When interstitial H near the interfaces of the HfO2/SiO2 stack on Si(110) (1.7 Å into the amorphous HfO2 from interface 3, the second interface of SiO2 with HfO2, bonded to 1 O at charge +1, bonded to 2 Hf at charge -1) is calculated with TASK (remark: one site in one model; one charge is only metastable; the same calculation in HSE06 missed its lab check), the ε(+1/0) − E_VBM, Si is 3.28 eV, the ε(+1/-1) − E_VBM, Si is 1.08 eV and the ε(0/-1) − E_VBM, Si is -1.11 eV.
When a near-interface Si dangling bond with three Si back-bonds at SiO2/Si(001) (0.8 Å from interface 2 on the Si side) is calculated with HSE06 (remark: one site in one model; one charge is only metastable; this method failed its lab check), the ε(+1/0) − E_VBM, Si is -0.12 eV.